Relaxed structures from a DFT study of one impact of a neutral 25 eV He atom on a rearranged form of amorphous Si3N4 with F and NH; incident along the normal, aimed at a point 0.1 Å from the highest Si atom, on a line that passes 0.69 Å from F 0.6 Å above the top and 0.10 Å from Si 0.8 Å below the top

They can include metastable forms, forms that only their symmetry keeps from distorting, and reference structures, such as a clean host or a free molecule. Many lattices were held, and may come from another functional. Learned potentials proposed many of the starting structures, and made any amorphous part.

A slab after an impact (10 F, 36 H, 82 N and 62 Si atoms), relaxed in r2SCAN with the first 54 atoms held:
190
Lattice="-10.1355 10.8538 0 -11.3213 -10.8538 0 0 0 22.8" pbc="T T F"
H -9.133 -6.306 2
H -8.54 4.547 2
H -11.556 -6.593 2.169
H -15.703 2.331 2.18
H -4.975 2.331 2.18
H -10.963 4.261 2.169
H -18.052 -3.519 2.398
H -7.324 -3.519 2.398
H -15.069 -2.802 2.417
H -4.34 -2.802 2.417
H -17.973 2.948 2.589
H -7.245 2.948 2.589
H -15.792 -0.397 2.727
H -5.063 -0.397 2.727
H -16.229 4.859 2.786
H -5.5 4.859 2.786
Si -10.314 -6.276 2.898
Si -9.721 4.578 2.898
H -9.366 -2.286 3.009
H -8.773 8.568 3.009
H -11.715 -9.051 3.179
H -11.122 1.802 3.179
N -7.587 -3.935 3.282
N -6.995 6.919 3.282
N -13.239 -4.598 3.483
H -19.083 -0.472 3.474
H -8.355 -0.472 3.474
Si -16.265 1.868 3.478
Si -5.536 1.868 3.478
N -17.746 2.662 3.536
N -7.018 2.662 3.536
N -12.646 6.255 3.483
H -10.863 -1.938 3.608
N -15.983 0.144 3.553
N -5.254 0.144 3.553
H -12.725 0.884 3.606
H -1.996 0.884 3.606
H -10.27 8.916 3.608
N -10.362 -4.662 3.706
Si -14.621 -3.364 3.714
Si -3.893 -3.364 3.714
N -9.769 6.191 3.706
N -13.318 0.096 3.828
N -2.59 0.096 3.828
Si -6.53 -5.104 3.882
Si -9.091 -3.468 3.867
Si -5.938 5.75 3.882
Si -8.498 7.385 3.867
N -11.715 -2.3 4.019
N -11.122 8.554 4.019
N -10.128 -7.307 4.276
N -9.535 3.546 4.276
N -18.792 -0.411 4.433
N -8.064 -0.411 4.433
Si -11.816 -4 4.269
Si -11.226 6.856 4.265
Si -11.456 -8.445 4.524
N -15.885 -4.226 4.546
N -5.168 -4.225 4.544
Si -10.86 2.414 4.52
Si -4.046 0.463 4.648
N -12.941 -7.508 4.74
Si -14.783 0.45 4.668
N -12.353 3.354 4.716
Si -8.435 -7.426 4.791
Si -13.327 -5.812 4.813
N -14.245 -2.076 4.767
N -3.516 -2.114 4.792
Si -12.739 -1.187 4.801
Si -2.037 -1.195 4.809
N -15.087 2.139 4.818
N -4.35 2.162 4.777
Si -7.832 3.42 4.804
Si -12.739 5.049 4.807
N -7.45 -5.996 5.107
N -6.841 4.853 5.112
N -10.885 -9.768 5.604
N -8.95 -3.022 5.576
Si -18.586 -1.607 5.636
Si -7.858 -1.608 5.642
Si -19.304 0.783 5.604
Si -8.552 0.8 5.592
N -10.267 1.094 5.585
Si -13.844 3.028 5.639
Si -3.136 3.024 5.631
N -8.346 7.827 5.577
N -12.236 -4.859 5.728
N -11.643 5.998 5.721
N -14.723 -6.126 5.843
N -14.135 4.733 5.841
N -17.034 -2.143 6.035
N -18.433 2.23 6.006
N -7.667 2.228 6.034
N -6.314 -2.123 6.096
Si -15.345 -1.902 6.057
Si -4.629 -1.839 6.085
Si -15.554 -4.647 6.226
Si -4.843 -4.631 6.224
N -4.302 -0.142 6.262
N -12.388 -0.502 6.383
N -1.716 -0.499 6.416
N -15.041 -0.178 6.373
Si -7.343 -5.765 6.835
N -18.933 -0.36 6.825
N -8.215 -0.35 6.815
Si -6.723 5.07 6.84
Si -10.865 0.06 7.003
Si -0.205 0.066 7.008
N -13.183 2.134 6.973
N -2.529 2.124 6.995
N -14.846 -3.221 7.068
N -4.156 -3.204 7.089
N -16.965 -4.544 7.247
Si -9.356 -3.788 7.17
Si -13.553 0.43 7.243
Si -2.978 0.426 7.175
Si -8.739 7.048 7.161
N -8.958 -5.516 7.345
N -6.252 -4.545 7.253
Si -12.041 -5.172 7.383
N -8.328 5.335 7.356
Si -11.416 5.667 7.365
Si -17.828 2.396 7.633
N -16.803 3.717 7.576
N -6.037 3.706 7.592
N -11.488 -6.809 7.718
Si -17.303 -2.852 7.659
Si -6.562 -2.853 7.71
Si -7.054 2.373 7.687
N -10.836 4.046 7.676
N -10.964 -3.918 7.826
N -10.344 6.93 7.804
N -10.513 -1.338 7.941
N -9.931 9.53 7.936
Si -12.52 -8.187 8.032
Si -11.87 2.677 8.03
N -8.248 -2.836 8.199
Si -15.709 -0.027 8.224
N -7.648 8.022 8.197
N -11.549 -9.588 8.306
Si -9.864 -6.638 8.345
Si -7.331 -0.259 8.267
Si -18.072 -0.243 8.308
N -17.009 1.078 8.286
N -10.906 1.272 8.282
Si -9.239 4.208 8.349
N -12.824 5.771 8.35
N -13.46 -5.074 8.359
N -6.257 1.055 8.382
H -16.235 3.907 8.398
H -5.477 3.925 8.413
N -16.771 -1.395 8.536
N -9.133 -8.201 8.604
Si -14.191 -3.567 8.623
N -8.508 2.656 8.628
Si -13.586 7.256 8.601
N -6.076 -1.432 8.672
Si -11.419 -2.554 8.788
N -14.183 0.202 8.774
N -3.475 0.156 8.803
Si -10.819 8.285 8.753
H -13.441 -5.717 9.15
Si -9.266 -1.646 9.099
Si -5.142 -0.029 9.149
H -12.835 5.1 9.118
N -12.45 8.378 9.137
Si -8.681 9.212 9.079
N -13.046 -2.478 9.191
Si -10.104 -9.476 9.303
Si -9.487 1.365 9.319
F -13.29 -7.855 9.405
H -2.642 -1.551 9.423
F -12.583 3.098 9.398
N -19.307 -0.106 9.475
N -8.565 -0.116 9.455
H -2.978 0.654 9.541
F -4.561 -3.756 9.743
F -15.341 -3.702 9.728
F -9.984 -5.973 9.795
H -13.281 -1.686 9.796
F -9.385 4.886 9.793
H -13.366 0.279 10.048
N -10.339 -2.419 10.14
N -9.751 8.433 10.125
F -5.2 0.135 10.732
F -10.586 -9.041 10.75
H -10.155 -3.145 10.82
F -12.735 0.109 10.811
F -9.956 1.793 10.765
H -9.539 7.669 10.758
